Computed values

- Ni3Cr4NbO12 in P1, start: HSE06: spin-polarised G0W0 from HSE06 (with r²SCAN+U's spin-orbit coupling added) SOC-corrected G₀W₀ bandgap (HSE06 starting point) 2.18 eV, conduction band edge spin splitting (HSE06+G0W0 with SOC) 1.30 eV, HSE06+G0W0+SOC energy of the lowest empty d level relative to the conduction band minimum 0.00 eV
- Cu3HgMnSbO6 in C2, start: HSE06: spin-polarised G0W0 from HSE06 (with r²SCAN+U's spin-orbit coupling added) SOC-corrected G₀W₀ bandgap (HSE06 starting point) 1.78 eV, conduction band edge spin splitting (HSE06+G0W0 with SOC) 0.00 eV, HSE06+G0W0+SOC energy of the lowest empty d level relative to the conduction band minimum 4.26 eV
- LiFeCr4S8 in P-1, start: HSE06: spin-polarised G0W0 from HSE06 (with PBEsol+U's spin-orbit coupling added) SOC-corrected G₀W₀ bandgap (HSE06 starting point) 1.29 eV, conduction band edge spin splitting (HSE06+G0W0 with SOC) 1.31 eV, HSE06+G0W0+SOC energy of the lowest empty d level relative to the conduction band minimum 0.00 eV
- KMoO2 in R-3m, start: HSE06: spin-polarised G0W0 from HSE06 (with PBEsol+U's spin-orbit coupling added) SOC-corrected G₀W₀ bandgap (HSE06 starting point) 3.66 eV, conduction band edge spin splitting (HSE06+G0W0 with SOC) 0.00 eV, HSE06+G0W0+SOC energy of the lowest empty d level relative to the conduction band minimum 0.00 eV
- NiSbO3 in R-3, start: HSE06: spin-polarised G0W0 from HSE06 (with r²SCAN+U's spin-orbit coupling added) SOC-corrected G₀W₀ bandgap (HSE06 starting point) 1.68 eV, conduction band edge spin splitting (HSE06+G0W0 with SOC) 0.00 eV, HSE06+G0W0+SOC energy of the lowest empty d level relative to the conduction band minimum 2.32 eV
- ZnGaMoO4 in R3m, start: HSE06: spin-polarised G0W0 from HSE06 (with r²SCAN+U's spin-orbit coupling added) SOC-corrected G₀W₀ bandgap (HSE06 starting point) 2.56 eV, conduction band edge spin splitting (HSE06+G0W0 with SOC) 0.00 eV, HSE06+G0W0+SOC energy of the lowest empty d level relative to the conduction band minimum 1.79 eV
- Fe2GaVO6 in R3, start: HSE06: spin-polarised G0W0 from HSE06 (with r²SCAN+U's spin-orbit coupling added) SOC-corrected G₀W₀ bandgap (HSE06 starting point) 2.24 eV, conduction band edge spin splitting (HSE06+G0W0 with SOC) 1.74 eV, HSE06+G0W0+SOC energy of the lowest empty d level relative to the conduction band minimum 0.00 eV
- Fe2VO4 (vanadium ferrite) in Imma, start: HSE06: spin-polarised G0W0 from HSE06 (with PBEsol+U's spin-orbit coupling added) SOC-corrected G₀W₀ bandgap (HSE06 starting point) 1.43 eV, conduction band edge spin splitting (HSE06+G0W0 with SOC) 0.98 eV, HSE06+G0W0+SOC energy of the lowest empty d level relative to the conduction band minimum 0.00 eV
- CuMgMnGaO4 in I-4, start: HSE06: spin-polarised G0W0 from HSE06 (with r²SCAN+U's spin-orbit coupling added) SOC-corrected G₀W₀ bandgap (HSE06 starting point) 1.79 eV, conduction band edge spin splitting (HSE06+G0W0 with SOC) 0.00 eV, HSE06+G0W0+SOC energy of the lowest empty d level relative to the conduction band minimum 3.69 eV
- Mg3Ni3Fe2O9 in P31m, start: HSE06: spin-polarised G0W0 from HSE06 (with r²SCAN+U's spin-orbit coupling added) SOC-corrected G₀W₀ bandgap (HSE06 starting point) 4.10 eV, conduction band edge spin splitting (HSE06+G0W0 with SOC) 1.97 eV, HSE06+G0W0+SOC energy of the lowest empty d level relative to the conduction band minimum 0.00 eV
- NaCuMnGeO4 in I-4, start: HSE06: spin-polarised G0W0 from HSE06 (with r²SCAN+U's spin-orbit coupling added) SOC-corrected G₀W₀ bandgap (HSE06 starting point) 2.20 eV, conduction band edge spin splitting (HSE06+G0W0 with SOC) 0.00 eV, HSE06+G0W0+SOC energy of the lowest empty d level relative to the conduction band minimum 3.67 eV
- HgNiO2 in R-3m, start: HSE06: spin-polarised G0W0 from HSE06 (with r²SCAN+U's spin-orbit coupling added) SOC-corrected G₀W₀ bandgap (HSE06 starting point) 2.17 eV, conduction band edge spin splitting (HSE06+G0W0 with SOC) 0.00 eV, HSE06+G0W0+SOC energy of the lowest empty d level relative to the conduction band minimum 3.04 eV